Computed values

Calculations on orthorhombic CdZn$_{2}$Te$_{3}$ (space group No. 44) with HSE06 hybrid DFT yield a computed smallest valence-to-conduction band separation at the same k-point of 1.90 eV.